First-principles data

With revTPSS, we obtain for Ta3V5Mo4Os4 (P-43m) (remark: doubtful: it includes the strain energy of another functional's geometry) a ΔH_mix relative to Ta2MoOs (Fm-3m) and V2MoOs (Fm-3m) of 43.31 meV per atom. Calculations on InAg3Ga4S8 (P4/m) with GGA-PBEsol (remark: doubtful: the cell and its end members may not have kept one structure) yield a ΔH_mix relative to InGaS2 (I4/mcm) and AgGaS2 (I4/mcm) of 20.22 meV per atom. Calculations on the (100) face of SrAu2Sn2 (P4/nmm) (9.3 Å thin film) with PET-OMat-S (machine-learned potential) yield a surface energy σ of 0.51 J m-2. Calculations on the (001) face of HfFeGe (P4/nmm) (18.7 Å thin film) with r²SCAN+rVV10 yield a surface energy σ of 1.36 J m-2. When bulk TaB2 (P6/mmm) is measured, the band gap is 0 eV (metallic, no gap). Calculations on the (10-11) surface of AlB2-type TaB2 (P6/mmm) (16.6 Å film) with HSE yield a calculated band gap Eg of 0.00 eV. Calculations on Co substituting for Zn (6-fold site) in Au6Zn8Sn (R-3) (1 in 16) with BEEF-vdW yield a DOS near EF (about ±0.4 eV) of 0.390 states/eV per atom, a DOS spin polarization near EF of -26.88 %, a net magnetic moment of the simulation cell (spin only) of 1.609 Bohr magnetons and a max. atomic spin moment ms of 1.660 Bohr magnetons. With r²SCAN, we obtain for the (110) surface of Pt3Pd2 (I4/mmm) (3.9 Å film) a DOS near EF (about ±0.2 eV) of 1.752 states/eV per atom. Calculations on ordered LaAlSi0.5Ge0.5O5 (C2) with PBEsol+D3 (remark: doubtful: the cell and its end members may not have kept one structure) yield a ΔH_mix relative to LaAlGeO5 (C2/c) and LaAlSiO5 (C2/c) of 3.154 meV per atom. With GGA-PBEsol, we obtain for the point defect Au_{Co} in FeCoHfSi2 (I-4m2) (on 1 of 5 sublattice sites) a lattice parameter a of 3.765 Å, a cell parameter along the c axis of 9.468 Å, an average distance from the impurity site to the 4 nearest atoms of 2.388 Å and an atomic volume change ΔΩ/Ω0 of 2.411 %. With GGA-PBEsol, we obtain for the (010) face of TiSiO4 (P21/c) (8.8 Å thin film) a VBM depth below vacuum of 7.73 eV. Calculations on the point defect Br_{Se} in ordered CdS0.25Se0.5Te0.25 (I-42m) (on 1 of 8 sublattice sites) with r²SCAN yield a substitution energy E_sub of 0.75 eV. With SevenNet-0 (machine-learned potential), we obtain for ordered LaPdAl1.5Ga0.5Ge (C2) a formation enthalpy of -0.73 eV/atom. With HSE, we obtain for the point defect Br_{I} (site 2 of 2) in Rb2InBiI6 (R3) (on 1 of 24 sublattice sites) a calculated widest band gap in the vicinity of the Fermi level of 1.823 eV and a calculated energy separation between the highest filled and lowest empty states of 1.823 eV. With r²SCAN+D3(BJ)-ATM, we obtain for SrRhAuGa2 (P4/nmm) a DOS near EF (about ±0.2 eV) of 0.423 states/eV per atom. With optPBE-vdW, we obtain for the point defect Zr_{V} in Mg2VO4 (Fd-3m) (on 1 of 4 sublattice sites) a DOS near EF (about ±0.4 eV) of 0.284 states/eV per atom, a DOS spin polarization near EF of 99.15 %, a net magnetic moment of the simulation cell (spin only) of 2.999 Bohr magnetons and a max. atomic spin moment ms of 1.060 Bohr magnetons. Calculations on the neutral point defect Va_{Rb} (site 1 of 3) in FrRb3Te2 (P-4m2) (24-atom supercell, elemental reference states) with r²SCAN yield a formation enthalpy of 2.67 eV. With GGA-PBEsol, we obtain for Ti3RhPt2 (P4/mmm) a formation enthalpy of -0.86 eV/atom. Calculations on HgCd3Te4 (Cm) with PET-OMat-S (machine-learned potential) yield a volume per atom of 36.5 Å³/atom. With r²SCAN+D3(BJ), we obtain for ZrSn3S6Se2 (P3m1) a lattice parameter a of 3.698 Å and a cell parameter along the c axis of 24.11 Å. Calculations on Cd substituting for In in InGa3P3Sb (Pm) (1 in 4) with HSE yield a calculated widest band gap in the vicinity of the Fermi level of 0.429 eV and a calculated energy separation between the highest filled and lowest empty states of 0.000 eV. With rVV10, we obtain for V2Te (P4/nmm) a DOS near EF (about ±0.4 eV) of 0.872 states/eV per atom. With r²SCAN, we obtain for MoPt2SiGe2 (Pmc21) a DOS near EF (about ±0.4 eV) of 0.229 states/eV per atom. With r²SCAN, we obtain for the point defect Ca_{Y} (next to 1 Sc, 8 Y and 4 Zn) in Y2ScZn (P4mm) (on 1 of 16 sublattice sites) a substitution energy E_sub of 0.33 eV. Calculations on the neutral point defect Va_{C} (site 1 of 3) in a sheet of CuB2C8N8 (19-atom supercell, elemental reference states) with HSE yield a formation enthalpy of 2.23 eV. Calculations on Ir4Co2Ru3 (Immm) with GGA-PBEsol yield a volume per atom of 13.0 Å³/atom. Calculations on the (110) face of B2 ScIr (Pm-3m) (13.5 Å thin film) with r²SCAN yield a work function Φ of 4.24 eV. Calculations on a neutral Ti vacancy (site 1 of 5) in Ti5CrC2N4 (P1) (24-atom cell) with HSE yield a DOS near EF (about ±0.4 eV) of 0.147 states/eV per atom, a DOS spin polarization near EF of -3.59 %, a net magnetic moment of the simulation cell (spin only) of 4.907 Bohr magnetons and a max. atomic spin moment ms of 2.512 Bohr magnetons. Calculations on Au3Ag2BiIn2 (Fmmm) with PET-OMat-S (machine-learned potential) yield a formation enthalpy of -0.04 eV/atom. Calculations on an ultrathin sheet of WMoVSe6 (Cm) (layer count 1) with BEEF-vdW yield a VBM depth below vacuum of 5.53 eV. Calculations on the neutral point defect Va_{Mo} (site 3 of 3) in NbMo5PtAg (Pmm2) (32-atom supercell, elemental reference states) with SOGGA11 (remark: doubtful: it includes the strain energy of another functional's geometry) yield a formation enthalpy of 1.39 eV. Calculations on Fe4RhPd4 (I4/mmm) with GGA-PBEsol yield a minimum optical phonon frequency ω_min at the Γ point (imaginary modes negative) of -65.69 cm^-1. With HSE06+D3(BJ), we obtain for the point defect Sb_{Se} (site 3 of 7) in ordered ZrPtS0.5Se3.5 (P3m1) (on 1 of 21 sublattice sites) a DOS near EF (about ±0.4 eV) of 0.146 states/eV per atom.